HSE06 hybrid DFT predicts that a Br_S center in ordered GeSe₀.₇₅S₀.₂₅ (#2) (atomically ordered alloy) has a dNN(Br–Ge) at q = +1 of 2.65 Å and a magnitude of the Br displacement from its lattice site for defect charge +1 of 0.05 Å.